Calculated properties

[r2SCAN meta-GGA] Mn8P2Sb5As (Cm): total magnetic moment per atom = 1.17 μB per atom
[r2SCAN meta-GGA] PdCo₃Fe (No. 44): total magnetic moment per atom = 1.73 μB per atom
[LDA+SOC] NiFe2Se4 (C2/m), -2.25% biaxial strain in the (001) plane: total magnetic moment per atom = 0.46 μB per atom
[HLE16] NiCuBaF₆ (No. 5): total magnetic moment per atom = 0.33 μB per atom
[PBEsol+SOC] AmAs (R-3m) (remark: not the ground state): total magnetic moment per atom = 0.00 μB per atom
[HSE06 hybrid DFT] Ag₂Sb₂MnSe₆ (No. 5), C2 ordering, 44% unlike pairs: total magnetic moment per atom = 0.37 μB per atom
[DFT (PBEsol)] FeScGe (No. 139), alternating spin-up and spin-down (001) planes: total magnetic moment per atom = 0.00 μB per atom
[DFT (PBEsol)] GaCo₂Sc₃ (No. 123), alternating spin-up and spin-down (100) planes: total magnetic moment per atom = 0.00 μB per atom
[DFT-LDA] Ga₆Np (No. 123): total magnetic moment per atom = 0.00 μB per atom
[DFT-LDA] PdCo₂CrN (No. 123): total magnetic moment per atom = 0.55 μB per atom
[SOGGA11] MnGaCu₂Se₄ (No. 5): total magnetic moment per atom = 0.50 μB per atom
[MS-PBEl] In₂AuAg₂Co (No. 156), using the CoAg₂CuIn₂ cell parameters: total magnetic moment per atom = 0.30 μB per atom
[OFR2] PtSnVS₆ (No. 8): total magnetic moment per atom = 0.11 μB per atom
[DFT (PBEsol)] Ni₅Co₂Fe₅ (No. 12): total magnetic moment per atom = 1.61 μB per atom
[HSE06 hybrid DFT] MnIr2Si (Fm-3m): total magnetic moment per atom = 1.25 μB per atom
[r2SCAN meta-GGA] Ni₂AuCuCo (No. 99), biaxially strained by +1.6% in the (001) plane, cell otherwise fixed: total magnetic moment per atom = 0.59 μB per atom
[WC] VTiCoO₄ (No. 8): total magnetic moment per atom = 0.06 μB per atom
[DFT-LDA] CoNbTaTi (No. 216), using the TiTaMoCo cell parameters: total magnetic moment per atom = 0.00 μB per atom
[HSE06 hybrid DFT] CuAlF6 (P-3), -2.4% biaxial strain in the (0001) plane (remark: doubtful): total magnetic moment per atom = 0.08 μB per atom
[r2SCAN meta-GGA] Fe₂C (No. 140), 8 GPa: total magnetic moment per atom = 1.48 μB per atom [measured: Fe2C (ε) at ambient pressure: saturation moment per atom 1.15 μB]
[HSE06 hybrid DFT] MoLi₂Ag₂O₄ (No. 12), using the Na₂Li₂MoO₄ cell parameters: total magnetic moment per atom = 0.11 μB per atom
[WC] Pb₂FeMn (No. 123): total magnetic moment per atom = 1.55 μB per atom
[DFT (PBEsol)] Ni₇Ge (No. 187): total magnetic moment per atom = 0.30 μB per atom
[r2SCAN meta-GGA] CrCo3 (Pmmn) (remark: doubtful): total magnetic moment per atom = 0.40 μB per atom